formula & system & functional & remark & log10 of the attempt frequency for reaction from the adsorbed state in s⁻¹ at 250 °C & log10 of the surface reaction rate constant relative to the adsorbed state, k in s⁻¹, T = 250 °C \\
\hline
amorphous SiO2 with 4.1 OH per nm² & reaction [C2H3O2]* + Mo(NMe2)4 → NMe2* + [C2H3O2]Mo(NMe2)3 (Mo(NMe2)4 = tetrakis(dimethylamido)molybdenum) at a full inhibitor layer of acetic acid (bound by AcOH + OH* → C2H3O2* + H2O; 3.4 per nm²), less one molecule per cell,, 1.45 nm² cell, gas at 10 Pa & transition-state theory on r2SCAN+rVV10 & not checked against measurements; from a constrained structure, not a true saddle; one patch of a glass that a learned potential made; the slab has a lower form; with estimated vibrations & 13.1 & 5.8 \\